Within r2SCAN, MnFe3PtNi3 intermetallic (Imm2) (+1% biaxial strain in the (001) plane) is found to have a d_max from Fe to its first coordination shell of 2.655 Å and a strain perpendicular to the (001) plane of -1.099 %.
FePd2Se2 (iron palladium selenide) (Ibam) (-1.6% uniaxial strain along [010]) was studied in PBEsol, where its d_max from Fe to its first coordination shell equals 2.802 Å and its mean strain normal to the load axis equals 0.513 %.
Fe5Co2 (C2/m) (-1.5% uniaxial strain along [010]) was studied in PBEsol, where its d_max from Fe to its first coordination shell equals 2.432 Å and its mean strain normal to the load axis equals 0.522 %.
MnFe3Co2Ni2 intermetallic (Amm2) (at 15 GPa) was studied in PBEsol, where its d_max from Fe to its first coordination shell equals 2.440 Å and its relative volume variation equals -6.175 %.